DFT (r2SCAN) run on BaNpTaO6 (P-31c) finished: heat of formation = -3.26 eV per atom
r²SCAN+rVV10 run on C9H7BN10 (P-1) finished: heat of formation = 0.13 eV per atom
r²SCAN+U run on CrMoO4Cl (C2/m) finished: heat of formation = -1.93 eV per atom
DFT (r2SCAN) run on Cu3Si2 (R-3m) finished: heat of formation = 0.12 eV per atom
DFT (r2SCAN) run on Hf2Cr4Ge5 (Ibam) finished: heat of formation = -0.29 eV per atom
DFT (r2SCAN) run on Li2GaAlSe4 (I-4) finished: heat of formation = -1.16 eV per atom
DFT (r2SCAN) run on LaCo4Ge2 (P42/mnm) finished: heat of formation = -0.20 eV per atom
DFT (r2SCAN) run on SrMg2RhGa (P4/mmm) finished: heat of formation = -0.40 eV per atom
DFT (r2SCAN) run on Mg6PtGa2 (P-62m) finished: heat of formation = -0.36 eV per atom
DFT (r2SCAN) run on Bi5In2O12 (C2/m) finished: heat of formation = -1.27 eV per atom
r²SCAN+rVV10 run on C12H15ClO3 (P-1) finished: heat of formation = -0.29 eV per atom
DFT (r2SCAN) run on Ti4Pd3Pt (Pmmm) finished: heat of formation = -0.60 eV per atom
DFT (r2SCAN) run on Hf2TiIr2In3 (Amm2) finished: heat of formation = -0.65 eV per atom
DFT (r2SCAN) run on Hf6Co5Ru (Immm) finished: heat of formation = -0.47 eV per atom
r²SCAN+rVV10 run on Pb4GeS5 (I4) finished: heat of formation = -0.56 eV per atom
DFT (r2SCAN) run on Co3Ir (Imm2) finished: heat of formation = 0.02 eV per atom
r²SCAN+U run on CeAc2NiO6 (C2/m) finished: heat of formation = -3.15 eV per atom
DFT (r2SCAN) run on Ca5Sn2Sb (I4/mcm) finished: heat of formation = -0.90 eV per atom
DFT (r2SCAN) run on Hf2Pt2InBi (I-42d) finished: heat of formation = -0.89 eV per atom
DFT (r2SCAN) run on C14 NdRe2 finished: heat of formation = 0.01 eV per atom
DFT (r2SCAN) run on ZrWMo (Imma) finished: heat of formation = -0.13 eV per atom
r²SCAN+rVV10 run on NaInGa2Cl8 (P-3) finished: heat of formation = -1.50 eV per atom
r²SCAN+rVV10 run on BaHgSn2Cl8 (P-1) finished: heat of formation = -1.52 eV per atom
r²SCAN+U run on Sr2VF6 (P21/c) finished: heat of formation = -3.77 eV per atom
DFT (r2SCAN) run on V3Co3Ga2 (Pn-3m) finished: heat of formation = -0.26 eV per atom
DFT (r2SCAN) run on U2Cu4As5 (I4/mmm) finished: heat of formation = -0.51 eV per atom
DFT (r2SCAN) run on Ti3TaMn4 (Pmmm) finished: heat of formation = -0.12 eV per atom
r²SCAN+U run on KCeVWO6 (Cm) finished: heat of formation = -2.71 eV per atom
r²SCAN+U run on Ba2CuHgO4 (Hg1201) (P4/mmm) finished: heat of formation = -1.89 eV per atom
DFT (r2SCAN) run on Zr5Ti (P-62m) finished: heat of formation = 0.04 eV per atom
r²SCAN+rVV10 run on Th4GeAsSe2 (P2/m) finished: heat of formation = -1.55 eV per atom
DFT (r2SCAN) run on ScAg8In2 (C2/m) finished: heat of formation = -0.08 eV per atom